Formula	Symmetry	Case	Method	Remark	Result
tetragonal Cs2SnCl3Br	No. 107	Ga_Sn center, 1 in 5	r²SCAN	doubtful	net spin magnetization integrated over the cell 0.111 μB; highest spin magnetic moment among all atomic sites 0.040 μB
tetragonal titanium ruthenium boride Ti2RuB2(100)	No. 127	8.7 Å film	HISS	-	work function 3.85 eV
trigonal cobalt platinum nickel silicide Co3Pt2NiSi3	No. 156	-	GGA-PBEsol	-	B0 213 GPa
tetragonal cesium thallium niobium telluride CsTl2NbTe4(100)	No. 121	12.3 Å film	HSE	-	mean nearest-neighbour distance 2.928 Å; geometric slab thickness excluding atomic radii 11.30 Å; minimum distance between any two atoms 2.582 Å